Zn2SiO4 (zinc orthosilicate) (I-42d, no. 122), tin incorporated on the silicon sublattice, substitution level 1/4 / GGA-PBEsol / lattice parameter a: 7.082 Å / lattice parameter c: 6.618 Å / average distance from the dopant site to its 4 nearest neighbors: 1.958 Å / change in cell volume per atom: 4.209 %
Pt2Ni2Ga3Al3 (Pm, no. 6) / GGA-PBE / lattice parameter a: 5.100 Å / unit-cell parameter b: 4.165 Å / lattice parameter c: 7.224 Å / density ρ: 8.633 g cm⁻³ / mean nearest-neighbour distance: 2.489 Å / β angle of the conventional unit cell: 90.06 °
KYC4 (C2/m, no. 12) / GGA-PBE / lattice parameter a: 8.329 Å / unit-cell parameter b: 3.862 Å / lattice parameter c: 7.622 Å
D022 niobium trialuminide, lead incorporated on the aluminum sublattice (site 2 of 2), substitution level 1/27 / r²SCAN / lattice parameter a: 3.853 Å / lattice parameter c: 8.615 Å / average distance from the dopant site to its 12 nearest neighbors: 2.915 Å / change in cell volume per atom: 1.734 %
Ga2AlN3 (Cm, no. 8) / GGA-PBEsol / lattice parameter a: 16.40 Å / unit-cell parameter b: 3.158 Å / lattice parameter c: 5.126 Å
Zn6S4TeSe (R3, no. 146), aluminum incorporated on the zinc sublattice (next to 3 S and 1 Te), substitution level 1/12 / GGA-PBEsol / lattice parameter a: 6.805 Å / lattice parameter c: 19.22 Å / average distance from the dopant site to its 4 nearest neighbors: 2.386 Å / change in cell volume per atom: 1.535 %
TaMoSSe3 (P3m1, no. 156) / r2SCAN+D3(BJ) / lattice parameter a: 3.346 Å / lattice parameter c: 12.77 Å
MgH4ZnO4, ultrathin sheet / GGA-PBE / lattice parameter a: 3.204 Å / unit-cell parameter b: 5.545 Å / thickness d from the bottommost to the topmost atom: 4.016 Å
zinc-blende CuCl (F-43m) / GGA-PBE / lattice parameter a: 5.425 Å / density ρ: 4.118 g cm⁻³ / mean nearest-neighbour distance: 2.349 Å / mean separation ⟨d⟩ between copper and its 4 closest neighbors: 2.349 Å; vs lab value: a = 5.416 Å (nantokite), density = 4.14 g/cm³ (cubic, 298 K)
WReO6 (P4/mmm), Nb substituting for W, 1 in 4 / GGA-PBE / lattice parameter a: 3.817 Å / lattice parameter c: 7.646 Å / average distance from the dopant site to its 6 nearest neighbors: 1.962 Å / change in cell volume per atom: 0.952 %
R8 germanium (R-3, no. 148), gallium on a lattice site (site 1 of 2), substitution level 1/32 / GGA-PBEsol / lattice parameter a: 9.854 Å / lattice parameter c: 5.860 Å / average distance from the dopant site to its 4 nearest neighbors: 2.492 Å / change in cell volume per atom: -0.255 %
IrPtSi2 (Pmn2_1, no. 31), arsenic incorporated on the silicon sublattice (site 1 of 2), substitution level 1/16 / GGA-PBE / lattice parameter a: 3.609 Å / unit-cell parameter b: 5.479 Å / lattice parameter c: 6.068 Å / average distance from the dopant site to its 8 nearest neighbors: 2.650 Å / change in cell volume per atom: 0.812 %
In2PSb (Cm, no. 8) / GGA-PBE / lattice parameter a: 14.72 Å / unit-cell parameter b: 4.446 Å / lattice parameter c: 7.726 Å / density ρ: 5.101 g cm⁻³ / mean nearest-neighbour distance: 2.657 Å / β angle of the conventional unit cell: 100.1 °
FePtPdNi (Pmmm), Al substituting for Pt, 25% Al / GGA-PBEsol / lattice parameter a: 3.662 Å / unit-cell parameter b: 3.761 Å / lattice parameter c: 3.752 Å / average distance from the dopant site to its 12 nearest neighbors: 2.622 Å / change in cell volume per atom: -0.946 %
MgCd2Te3 (P3m1, no. 156), chlorine incorporated on the tellurium sublattice (next to 4 Cd), substitution level 1/12 / GGA-PBE / lattice parameter a: 4.671 Å / lattice parameter c: 11.36 Å / average distance from the dopant site to its 4 nearest neighbors: 2.876 Å / change in cell volume per atom: 0.400 %
TaTiS2Se2 (C2/m) / PBE+D3(BJ) / lattice parameter a: 13.10 Å / unit-cell parameter b: 3.401 Å / lattice parameter c: 5.898 Å / density ρ: 6.346 g cm⁻³ / mean nearest-neighbour distance: 2.477 Å / β angle of the conventional unit cell: 116.1 °
SnSb2Te4 (R-3m, no. 166), phosphorus incorporated on the tellurium sublattice (3-fold site), dopant: P, 6.25% / rev-vdW-DF2 / lattice parameter a: 4.314 Å / lattice parameter c: 41.36 Å / average distance from the dopant site to its 3 nearest neighbors: 2.683 Å / change in cell volume per atom: -2.725 %
Sr2TiNbO6 (P4/mmm, no. 123) / GGA-PBEsol / lattice parameter a: 5.593 Å / lattice parameter c: 3.971 Å
SrBi3, film with its surfaces parallel to the (111) planes, slab thickness of about 12 Å / GGA-PBEsol / lattice parameter a: 7.052 Å / mean nearest-neighbour distance: 3.384 Å / thickness d from the bottommost to the topmost atom: 8.596 Å
MoNiSi (F-43m) / GGA-PBEsol / lattice parameter a: 5.538 Å
TiPt3, film with its surfaces parallel to the (111) planes, slab thickness of about 9 Å / GGA-PBEsol / lattice parameter a: 5.513 Å / mean nearest-neighbour distance: 2.626 Å / thickness d from the bottommost to the topmost atom: 6.752 Å
HfRuP (P31m, no. 157), arsenic incorporated on the phosphorus sublattice (next to 6 Hf and 3 Ru), substitution level 1/9 / r²SCAN / lattice parameter a: 6.421 Å / lattice parameter c: 3.775 Å / average distance from the dopant site to its 9 nearest neighbors: 2.677 Å / change in cell volume per atom: 0.911 %
CaAgZn (C2/m) / GGA-PBEsol / lattice parameter a: 10.54 Å / unit-cell parameter b: 4.550 Å / lattice parameter c: 7.183 Å / density ρ: 5.606 g cm⁻³ / mean nearest-neighbour distance: 2.774 Å / β angle of the conventional unit cell: 132.8 °
CdSnTe3 (R3m, no. 160) / GGA-PBE / lattice parameter a: 4.389 Å / lattice parameter c: 27.76 Å / density ρ: 6.603 g cm⁻³ / mean nearest-neighbour distance: 3.004 Å / shortest interatomic contact: 2.916 Å